| Compound | System | Method | Remark | Result |
|---|---|---|---|---|
| amorphous SiO₂ with 4.1×10¹⁴ OH/cm² | reaction O-H* + HfCp(NMe2)3 → O-Hf(C5H5)(NMe2)2* + HNMe2 (HfCp(NMe2)3 = (cyclopentadienyl)tris(dimethylamido)hafnium) at a full inhibitor layer of pivalic acid (bound by tBuCOOH + OH* → C5H9O2* + H2O; 2.8 per nm²), surface cell area 1.45 nm² | HSE06-D3(BJ)//r²SCAN+rVV10 | not checked against measurements; a spectator ligand has slipped on or left its metal; one patch of a glass that a learned potential made; the slab has a lower form | apparent barrier (transition state vs. separated reactants) 0.57 eV; activation barrier from the adsorbed state 1.52 eV; TS energy on the inhibited surface relative to that on the uninhibited surface, each at its best site 2.24 eV; ΔE, separated reactants → adsorbed products 0.35 eV; reaction energy from the separated reactants to the separated products 0.00 eV |
| step in which adsorbed Al(C₂H₅)₂ and adsorbed RhCl(CO)₂ react to give adsorbed Al(C₂H₅)₂Cl and adsorbed Rh(CO)₂ on Al/Rh-terminated RhAl(110) | - | harmonic transition-state theory on optB88-vdW//rev-vdW-DF2 | the same calculation in rev-vdW-DF2 missed its lab check on barriers | common logarithm of the rate constant of the forward reaction in s⁻¹ per site, at 200 °C and unit coverages 13.0; common logarithm of the rate constant of the forward reaction in s⁻¹ per site, at 300 °C and unit coverages 13.1; common logarithm of the rate constant of the forward reaction in s⁻¹ per site, at 400 °C and unit coverages 13.1; log10(k_rev/s⁻¹) at 300 °C, per site at unit coverages 5.6 |
| aqueous oxidation of the Si-As bond of Si(OH)3-AsH2 (a cluster model of arsenic-doped silicon) by peracetic acid | 3 additional explicit water molecules, 1 M etchant, stepwise oxidation | ωB97M-V/SMD//B3LYP-D4 | this method missed its lab check | ΔG_RC relative to isolated reactants (T = 25 °C) 20.2 kJ mol⁻¹; Gibbs energy of the first transition state relative to the separated reactants (As-O forms and O-O breaks, 25 °C) 88.1 kJ/mol; Gibbs energy of the first intermediate relative to the separated reactants (with the bond whole after the oxidant has split, 25 °C) -247.4 kJ/mol; free energy of the second transition state (formation of the Si–O bond) relative to the isolated reactants at 25 °C -233.1 kJ mol⁻¹; Gibbs energy of the second intermediate relative to the separated reactants (adduct after the oxidant has split, 25 °C) -246.8 kJ/mol; Gibbs free energy of TS3 (Si-As bond cleavage) relative to the separated reactants at 25 °C -245.3 kJ mol⁻¹ |
| conversion of surface-bound cyclo[C(CHCH₃)CCHCHCH] to cyclo[C(CHCH₂)CCHCHCH] by O adatoms, with OH* as co-product, on Ru(101̄5) | - | rev-vdW-DF2 | this method missed its lab check | barrier height from the separately adsorbed reactants 0.91 eV |
| solid Zn(tmeda)(C3H9SSi)2 (C3H9SSi has SMILES C[Si](C)(C)[S-]) | disordered molecular crystal modeled as ordered, space group C2/c, 6 formula units in the primitive cell | r²SCAN+rVV10//rev-vdW-DF2 | the same calculation in rev-vdW-DF2 missed its lab check on differences between like compounds | sublimation energy at 0 K without ZPE 140.5 kJ mol⁻¹; Δ_subH at 298 K (approximated by static Δ_subE − 2RT) 135.5 kJ mol⁻¹ |
| a-InGaZnO₄ surface, OH coverage 6.9 nm⁻² | reaction O-Sn(OMe)3* + H2O → O-Sn(OH)(OMe)2* + MeOH (co-reactant's ligand exchange; following O-H* + Sn(OMe)4 → O-Sn(OMe)3* + MeOH; the grafted Sn is bonded to one O and one OH of the surface), 1.16 nm² supercell | ωB97M-V//r²SCAN+rVV10 | r2SCAN+rVV10 missed its lab check on barriers; a higher saddle may lie on the way; one patch of a glass that a learned potential made; the barrier may be largely the molecule's release from another site | activation energy from the adsorbed state 1.02 eV; apparent activation energy (TS relative to the separated reactants) 0.00 eV; reverse reaction barrier relative to the adsorbed product state 0.66 eV; overall energy barrier including desorption (largest rise from any state to a later one) 1.27 eV |
| the gas-phase dissociative ionization e⁻ + CrF3 → CrF2 + F⁺ + 2 e⁻ | - | CCSD(T)//ωB97X-D3(BJ) | not checked against measurements | thermodynamic threshold (T = 0 K) 22.02 eV |
| (110) surface of molybdenum with a 2×1 superstructure of oxygen in threefold hollows at half-monolayer coverage | surface O atom (bonded to 3 Mo, and to Ti of the adsorbate; 0.2 Å above the adsorbate-free surface's top heavy atom; one of 2 alike) beside the adsorbed product of the step TiCl4 → TiCl3* + Cl*, adsorbed at an areal density of 0.89/nm² | r²SCAN ΔSCF on r²SCAN+rVV10 geometries | its lab check passed, but had no case like this; the product may have lower forms | O 1s core-level binding energy relative to E_F (calibrated against one experimental peak) 530.91 eV |